* a vacancy of O at the 180° domain wall on (010) in polar orthorhombic (Pca21) HfO2, with the tetragonal pattern kept and the polar layers in register, at -2% biaxial strain across the polar axis, charge +2, defect at (0.25, 0.75, 0.25) of the non-polar parent's cell, 3-fold O site, one defect per 52 Å² of wall, wall moving with oxygen staying in its cation tetrahedron: r2SCAN on r2SCAN+rVV10 geometries (remark: not checked against measurements; the periodic cell distorts the wall's potential step; the wall slides freely from some places; uncorrected for its images' field, which can attract the wall) largest overall uphill energy for the domain wall to get past the defect, easier of the two directions 0.880 eV, maximum cumulative energy rise as the domain wall passes the defect, harder direction 0.904 eV